With r²SCAN+rVV10 on rescaled r²SCAN geometries, we obtain for Cᵢ diffusion in cubic AlOs (#221) (remark: not checked against measurements) a migration barrier for diffusion in three dimensions (without zero-point energy) of 1.82 eV and a migration barrier for diffusion in three dimensions (with zero-point energy from r2SCAN) of 1.80 eV.

With r²SCAN+rVV10, we obtain for the band of the symmetric B-Cl stretch of Cl bonded to B (mixed with the motion of the slab's own bonds; Si-B stretch of B bonded to two Cl and Si; one mode per cell) at the reacting site after the step BCl3(g) → BCl2* + Cl* (at the two atoms of one dimer (bare Si and bare Si)) on otherwise H-covered Si(001)-2×1 (2.4 nm² cell) (remark: the product may have lower forms) a mean length of the stretching bonds of 1.748 Å, a Cartesian force constant between the bond's two atoms (along the bond) of 17.2 eV/Å² and a share of the named motion in the band of 26 %.

Calculations on the reaction Mo(NtBu)2(NMe2)2 → Mo(NtBu)(NMe2)2* + NtBu* (Mo(NtBu)2(NMe2)2 = bis(tert-butylimido)bis(dimethylamido)molybdenum) at a full inhibitor layer of butylphosphonic acid (bound by BuPO3H2 → PC4H10O3* + ½ H2; 5.4 per nm²), less one molecule per cell, on bare W(110) (1.48 nm² cell) with optB88-vdW//r²SCAN+rVV10 (remark: not checked against measurements; a surface atom is drawn up, over an unknown barrier; the reference layer relaxed to a lower form; the top may be a constrained point on the way into the layer) yield a transition-state energy (relative to the separated reactants) of 8.62 eV and a shift of the transition-state energy by the inhibitor (inhibited less uninhibited surface, each at its best site) of 13.12 eV.

With ωB97M-V/C-PCM//B3LYP-D4, we obtain for the aqueous NbO(OH)₂-ONbO(OH)₂ + HCl reaction (Nb–O cleavage, Nb₂O₅ cluster model) (3 additional explicit water molecules, 1 M preassociated etchant, incoming ligand binds to the metal first) (remark: this method missed its lab check; the change with temperature is unreliable; the metal has fewer neighbors than in many solids, so may react far more easily than its film; the metal may hold too few waters; ωB97M-V's barriers on metals are below measured ones; forms with a further bridge, which can be much lower, were left out) a log10 of the Eyring rate per bond in s⁻¹ (80 °C, 1 mol/L of preassociated etchant) of 0.9.

With HSE06 (relaxed in HSE06), we obtain for amorphous indium gallium zinc oxide (In:Ga:Zn = 2:3:1 in atomic ratio) with interstitial hydrogen (structure 6, 174 atoms per cell) (remark: a learned potential made the glass; not checked against measurements; the RPA puts such levels lower in energy) a transition level below conduction band (+1/-1, between each charge's most stable site, counting only the hydride at -1) of -0.68 eV and a transition level below conduction band (+1/-1, between each charge's most stable site) of -0.22 eV.

Calculations on a single Ir adatom on one layer of pseudomorphic Ir on Cu(111) with RPBE (remark: not checked against measurements; the adatom is partly embedded, or the surface buckles under it; the added element's arrangement is assumed) yield a hopping diffusion barrier in the easiest direction of 0.378 eV.

With transition-state theory on optB88-vdW//r²SCAN+rVV10, we obtain for MoCl5 adsorbed on a full inhibitor layer of aniline (bound by aniline + OH* → C6H6N* + H2O; 4.5 per nm²) on amorphous Al₂O₃ film surface with an areal OH density of 7.2/nm² (A = 1.11 nm², P = 10 Pa) (remark: not checked against measurements; one patch of a glass that a learned potential made; the slab has a lower form; with estimated vibrations) a log10 of the equilibrium fractional coverage by the intact molecule, ignoring reactions (400 °C) of -7.9.

Calculations on Al(CH₃CH(CH₂)CH₃)2Cl(ad) → Al(CH₃CH(CH₂)CH₃)Cl(ad) + CH₃CH(CH₂)CH₃(ad) on RhAl(110) (Al/Rh-terminated) with r²SCAN+rVV10//rev-vdW-DF2 (remark: this method puts whole depositions too far uphill; an adsorbate has partly split) yield a reaction energy (each species adsorbed separately) of 0.10 eV.

Calculations on gaseous SbBr (name: antimony monobromide) with ωB97M-V without VV10//ωB97X-D3(BJ) yield a dipole moment of 1.86 D.

Calculations on carbon interstitial at the 30-degree Si-core basal-plane Shockley partial in hexagonal SiC (#186) (4H polytype, Burgers vector 1/3⟨1-100⟩, line along ⟨11-20⟩, glide plane (0001), core structure: glide set, with its core atoms paired along the line, one defect per 12.3 Å of line) with HSE06 on r²SCAN geometries (remark: not checked against measurements) yield a most stable charge state (at the core, Fermi level at mid-gap) of 1 e, a most stable charge state (in the bulk, Fermi level at mid-gap) of 0.00 e, a transition level above the bulk valence band (+2/+1, at the core) of 1.00 eV, a transition level above the bulk valence band (+1/0, at the core) of 1.60 eV, a transition level above the bulk valence band (0/-1, at the core) of 2.19 eV and a transition level above the bulk valence band (+2/+1, in the bulk) of 0.99 eV.

With r²SCAN-D4/SMD//B3LYP-D4, we obtain for the rupture of the Si–N bond of Si(OSiH₃)₃-NHSiH₃ (a model cluster for silicon oxynitride) by a water molecule with the aid of H₃PO₄ in aqueous solution (3 additional explicit H₂O, etchant at 1 mol L⁻¹, associative reaction path) (remark: this method missed its lab check; the change with temperature is unreliable; ωB97M-V's Si-N barriers are far below those from measured etch rates) a log10 of the Eyring rate per bond in s⁻¹ (80 °C, 1 mol/L of etchant) of 1.6 and a log10 of the Eyring rate per bond in s⁻¹ (160 °C, 1 mol/L of etchant) of 1.7.

With RPBE + Boltzmann transport, we obtain for hexagonal Ru₂B₃ (#194) (remark: the same calculation in r2SCAN missed its lab check) an electron mean free path at 295 K, as ρλ over the phonon-limited resistivity (along a) of 29.0 nm, an electron mean free path at 295 K, as ρλ over the phonon-limited resistivity (along c) of 21.7 nm, a current-weighted electron mean free path at 295 K (along a) of 32.0 nm and a current-weighted electron mean free path at 295 K (along c) of 23.9 nm.